First-principles data

When a pair made of N substituting for P and Zn substituting for Ga in zinc-blende gallium phosphide (F-43m, No. 216) (charge -1, atom: Ga with 1 N at 2.01 Å and 3 P at 2.40 to 2.41 Å, 2.0 Å from the defect) is calculated with r²SCAN, the ground-state q_Bader(Ga) is 0.99 e and the change in Ga Bader charge relative to the perfect crystal is 0.19 e.
We ran r²SCAN on an additional gallium atom in the amorphous ZrO2 matrix (charge state +1, ground-state site in each structural model, averaged over models) (remark: a learned potential made the glass) and found that its QTAIM charge of Ga is 0.88 e and its total magnetic moment is 0.0 Bohr magnetons.
When Ga diffusion via vacancies in Al1 Os1 (Pm-3m, No. 221) (substitutional on the Os site, paired with V_Os) is calculated with r²SCAN, the Q_Bader(Ga), lowest-energy state is -0.44 e, the magnetic moment of Ga in the lowest-energy state is 0 Bohr magnetons, the defect-induced volume change upon relaxation, lowest-energy state is 1.7 Å3, the d_min(Ga-Al) in the lowest-energy configuration is 2.64 Å and the d_min(Ga-Os) in the lowest-energy configuration is 2.81 Å.
We ran r²SCAN on Ga migration by the interstitial mechanism in ZrSi2 (Cmcm) (axes c < a < b) and found that its Bader charge on Ga at the saddle point is -0.30 e, its Ga magnetic moment at the saddle point is 0 Bohr magnetons, its V_rel (saddle point) is 20.4 Å3, its minimum Ga-Si distance at the transition state is 2.32 Å and its minimum Ga-Zr distance at the transition state is 2.69 Å.
We ran r²SCAN on Br substituting for O in β-gallium oxide (C2/m, No. 12) (charge +1, on the O site with 3 Ga at 1.84 to 1.94 Å, atom: Ga with 3 O at 1.80 to 1.82 Å and 1 Br at 2.40 Å, 2.4 Å from the defect) and found that its ground-state q_Bader(Ga) is 1.84 e and its change in Ga Bader charge relative to the perfect crystal is -0.07 e.
We ran r2SCAN on r2SCAN+rVV10 geometries on a surface Ga atom (bonded to 3 O, and to N of the adsorbate; 1.4 Å below the adsorbate-free surface's top heavy atom) beside the adsorbed product of the step O-H* + O-Zr(C5H5)(NMe2)2* → (O)2Zr(C5H5)(NMe2)* + HNMe2 (earlier: ZrCp(NMe2)3 binds at O-H and loses NMe2 as HNMe2) on a-InGaZnO4 functionalized with OH at 6.9 groups/nm² (at a coverage of 0.86/nm²) (remark: one small patch, and a learned potential made the glass; the surface is metastable, as it has a lower form; the product may have lower forms) and found that its Bader atomic charge q(Ga) in the electronic ground state is 1.76 e and its QTAIM charge of Ga in the presence of the core hole, including the hole's charge is 2.08 e.
We ran r²SCAN on Ga substituting for Ta in tantalum nitride (TaN) (P-6m2, No. 187) and found that its q_Bader(Ga) is 0.94 e, its Ga magnetic moment is 0 Bohr magnetons, its d_min(Ga-N) is 2.31 Å and its d_min(Ga-Ta) is 2.88 Å.
When a Ga atom (in C2H5Ga; bonded to C, and to 3 Ir of the surface) of reacted GaEt3 (split into C2H5Ga (on Ir) and 2 × C2H5 (on Ir)) on uncovered (111) face of iridium (at a coverage of 0.98/nm²) is calculated with r2SCAN on r2SCAN+rVV10 geometries (remark: other products may be lower), the Bader atomic charge q(Ga) in the electronic ground state is 0.87 e, the QTAIM charge of Ga in the presence of the core hole, including the hole's charge is 0.84 e and the increase in the adsorbate's Bader electron population with the core hole (an overestimate of the charge transfer) is 1.00.
When a surface Ga atom (bonded to 3 N, and to O of the adsorbate; 1.9 Å below the adsorbate-free surface's top heavy atom) beside reacted O3 (split into H2NO (with NH2 from the slab, with no bond to the surface) and O2 (on Ga)) on (10-10)-oriented GaN whose outermost Ga atoms each carry one NH2 and whose outermost N atoms each carry one H (at a coverage of 1.01/nm²) is calculated with r2SCAN on r2SCAN+rVV10 geometries (remark: other products may be lower), the Bader atomic charge q(Ga) in the electronic ground state is 1.68 e and the QTAIM charge of Ga in the presence of the core hole, including the hole's charge is 2.00 e.
We ran r²SCAN on Ga on Ta's site in amorphous Ir45Ta55 (mean over sites) (remark: a learned potential made the glass) and found that its QTAIM charge of Ga is -0.05 e, its atomic volume of Ga from Bader analysis is 13.2 Å3, its μ(Ga) is 0 Bohr magnetons and its separation of the gallium atom from its closest neighbor is 2.58 Å.
We ran r²SCAN on an extra Ga atom in amorphous Ru46W28N26 (relaxed from the largest voids, mean over sites) (remark: a learned potential made the glass) and found that its q_Bader(Ga) at the energy minimum is 0.57 e, its V_Bader(Ga) at the energy minimum is 12.2 Å3, its m_Ga at the local minimum is 0 Bohr magnetons and its shortest Ga–X distance (X = any atom), relaxed geometry is 2.17 Å.
When a surface Ga atom (bonded to 3 As, and to N of the adsorbate; 0.2 Å below the adsorbate-free surface's top heavy atom; one of 2 alike) beside intact adsorbed Sn(NMe2)4 on clean (110) surface of GaAs (at a coverage of 0.74/nm²) is calculated with r2SCAN on r2SCAN+rVV10 geometries (remark: partly dissociated, with a bond stretched by over 18%), the Bader atomic charge q(Ga) in the electronic ground state is 0.91 e, the QTAIM charge of Ga in the presence of the core hole, including the hole's charge is 0.90 e and the spread of initial-state Ga 2p3/2 binding-energy shifts over like sites (maximum minus minimum) is 0.14 eV.